Simulation summary

Antisite disorder in YAl (Cmcm) (long-range order parameter 0.00, where 1 is ordered and 0 random) was studied in DFT-PBEsol (remark: even the perfect host changes shape in PBEsol, so it may not keep this structure; the lattice partly rebuilt itself on relaxing; a cell changed shape, which a film might not allow), where its density equals 4.03 g/cm³ and its volume change from the perfect crystal with as many sites (uncertain by 0.5 points or more) equals -3.2 %.
the fourth transition state in the aqueous cleavage of the Si-N bond of Si(CH3)(NH2)2-NHSiH3 (a cluster model of SiCN) by HF2⁻ (3 further explicit waters, etchant at 1 mol/L, associative path; at this point: Si-N breaks) was studied in B3LYP-D4/C-PCM, where its Si-N distance (bond to the leaving group) equals 2.524 Å and its magnitude of the imaginary frequency equals 101 cm-1.
The H-H pair (H$_{i}$–H$_{i}$) in HZO (HfZrO$_4$) (Pc, monoclinic) (polar orthorhombic phase, Hf and Zr in alternate (001) planes, charge -1, spin 1/2, about C1 symmetry, nucleus: O with 2 Zr at 2.05 to 2.18 Å, 1 Hf at 2.10 Å and 1 H at 2.25 Å, 2.18 Å from the atom with the most spin) was studied in DD-PBE0 on HSE06 geometries (remark: this charge is never the stable one), where its isotropic ¹⁷O hyperfine coupling a equals -6.32 MHz, its axial ¹⁷O hyperfine coupling b (A∥ = a + 2b) equals -4.86 MHz, its quadrupole coupling eQVzz/h of ¹⁷O equals 1.60 MHz and its net spin on the atom (in its Voronoi cell) equals 0.033 electrons.
Within r²SCAN-D4//ωB97X-D3(BJ), the gas-phase dissociative electron attachment e⁻ + CHCl=CHCl → CHClCH⁻ (as loosely held pieces) + Cl (parent molecule: (Z)-1,2-dichloroethylene) (remark: not checked against measurements) is found to have a thermochemical threshold energy at 0 K of 1.04 eV.
Within RPBE//rev-vdW-DF2, AlH(acac)/Co(0001) (acac: acetylacetonate) (remark: the same calculation in rev-vdW-DF2 missed its lab check) is found to have a formation energy (against Al(s), CH4(g), H2O(g) and H2(g)) of 3.95 eV.
An O atom (bonded to 2 Ga and 1 Zn at 1.81 to 1.94 Å) in melt-quenched amorphous InGaZnO$_4$ (quench rate 3 K/ps) (defect-free quenched configuration #2) was studied in DFT-r2SCAN (remark: such values missed their lab check; a learned potential made the glass), where its quadrupole coupling C_Q of ¹⁷O equals 5.68 MHz and its field-gradient asymmetry η equals 0.86.
the gas-phase dissociation EtPO3H2⁺ → CH3CHP(O)(OH)2 + H⁺ (parent molecule: ethylphosphonic acid) was studied in ωB97M-V//ωB97X-D3(BJ) (remark: not checked against measurements), where its dissociation energy at 0 K equals 7.64 eV.
Ru(CH3C(O)CC(CH3)O)(acac) adsorbed on Al-terminated RuAl(100) (acac: acetylacetonate) was studied in r²SCAN+rVV10//rev-vdW-DF2 (remark: the same calculation in rev-vdW-DF2 missed its lab check), where its formation energy (against Ru(s), CH4(g), H2O(g) and H2(g)) equals 8.00 eV.
Cd on Si's site in 4H-SiC (P63mc) (on the 2b site with 4 C neighbours at a mean 1.89 Å) was studied in DFT-HSE06, where its distance from the Cd atom to its nearest neighbour, C (charge -2) equals 2.14 Å and its displacement of the Cd atom from the lattice site (charge -2) equals 0.01 Å.
Within DFT (LDA), a 5-layer stack of WS2 in AbA CaC AbA BaB AcA stacking (atomic planes listed from the bottom, A/B/C for anions and a/b/c for cations) (remark: not checked against measurements) is found to have a mean electrostatic potential at layer 2's atoms minus layer 1's (from the bottom) of 90.2 mV, a mean electrostatic potential at layer 3's atoms minus layer 2's (from the bottom) of -78.0 mV, a mean electrostatic potential at layer 4's atoms minus layer 3's (from the bottom) of -0.7 mV and a mean electrostatic potential at layer 5's atoms minus layer 4's (from the bottom) of -90.0 mV.
Within TASK on r²SCAN geometries, crystalline silicon (Fd-3m) doped to 1.5×10²¹ cm⁻³ with substitutional aluminum (3.12 atomic percent) (periodic dopants in charge state q = 0, undoped lattice parameters from r2SCAN, w/o SOC) (remark: not checked against measurements) is found to have a number of free holes per dopant of 1.
Within r²SCAN+rVV10, HfO$_2$ in the orthorhombic Pbcn structure with 3.12% Lu and 3.12% Ta substitution on the cation sublattice (no applied stress, one SQS realization with cell contents Hf$_{30}$LuTaO$_{64}$) (remark: not checked against measurements) is found to have a shortest edge of the pseudocubic cell of 4.902 Å, a middle edge of the pseudocubic cell of 5.206 Å and a longest edge of the pseudocubic cell of 5.717 Å.
interstitial H in non-crystalline Ga-Zn oxide of metal ratio Ga:Zn = 1:2 (site mean) was studied in HSE06 (relaxed in HSE06) + transition-state theory with r²SCAN prefactors (remark: a learned potential made the glass; not checked against measurements; in r2SCAN it would probably ionise first at some sites; a larger cell would probably lower r2SCAN's barrier at some sites), where its log10 of the lowest-barrier hop's rate per second (charge -1, from H on metal to a hydroxyl, at 100 °C) equals -3.4, its log10 of the lowest-barrier hop's rate per second (charge -1, from H on metal to a hydroxyl, at 250 °C) equals 1.3 and its log10 of the lowest-barrier hop's rate per second (charge -1, from H on metal to a hydroxyl, at 400 °C) equals 4.0.
Within r²SCAN ΔSCF on r²SCAN+rVV10 geometries, a Si atom (bonded to H and 3 N) of intact adsorbed SiH(NMe2)3 on bare NiAl(110) (coverage 1.08 per nm²) (remark: not checked against measurements; at best metastable, as a reacted form is lower) is found to have an initial-state part of the Si 2p3/2 shift (relative to Si bonded to H and 3 N in gaseous SiH(NMe2)3, after adding the adsorbate-free surface's work function) of 2.76 eV.
the gas-phase dissociative electron attachment e⁻ + NHEt → MeCH=NH + H⁻ (parent molecule: ethylaminyl radical) was studied in r²SCAN-D4//ωB97X-D3(BJ) (remark: not checked against measurements), where its thermochemical threshold energy at 0 K equals 0.61 eV.
surface decomposition of CH$_3$CH(CH$_3$)O* to CH$_3$C(CH$_3$)O* + H* on the Si termination of TiSi$_2$(111) in the C54 phase was studied in RPBE//rev-vdW-DF2, where its activation barrier from the adsorbed reactant equals 1.28 eV.